According to r2SCAN on r2SCAN+rVV10 geometries, a surface Mo atom (bonded to H and 10 Mo, and to 2 C of the adsorbate; 0.2 Å above the adsorbate-free surface's top heavy atom) beside intact adsorbed (benzene)(1,3-cyclohexadiene)ruthenium on uncovered (110) face of molybdenum (0.89 nm⁻² coverage) (remark: partly dissociated, with a bond stretched by over 18%) has a Mo Bader charge (ground state) of 0.30 e and a Bader charge of Mo with the core hole (hole charge included) of -0.15 e.